Simulation summary

| compound | space group | system | functional | remark | magnetic moment [μB/atom] | measured |
|---|---|---|---|---|---|---|
| Fe3NiP2 | Pmn21 | - | WC | - | 0.61 | - |
| CoPtCu₅ | Cm | (010) surface plane, 5.2 Å thick film | r²SCAN+rVV10 | - | 0.29 | - |
| β-FeB | Pnma | - | LDA | - | 0.59 | saturation moment per atom = 0.56 μB (extrapolated to 0 K) |
| CoPdNi | P3m1 | (112̄0) surface plane, 6.5 Å thick film | PBEsol | - | 0.99 | - |
| Mn₂As | - | (100) surface slab, about 7 Å thick, with copper in place of the outermost manganese | PBEsol | - | 1.32 | - |
| CoFe₇N₂ | P4/mmm | - | r2SCAN | - | 2.08 | - |
| CsCl-type FeCo | - | (110) surface plane, 4.0 Å thick film | LDA | - | 2.27 | - |
| Fe₂CoNi | I4̄m2 | (100) surface plane, 3.5 Å thick film | PBEsol | - | 2.09 | - |
| FeCo5 | P-6m2 | (11-20) surface, 6.1 Å film | r2SCAN | - | 2.00 | - |
| NiFe | R3̄m | (101̄0) surface plane, 5.8 Å thick film | PBE | - | 1.78 | - |
| NiPO₃ | C2/m | two-dimensional structure, 1 monolayer | HSEsol | not the ground state | 0.40 | - |
| CdNiCl₄ | C2/m | two-dimensional structure, 2 monolayers | PBE+U | - | 0.33 | - |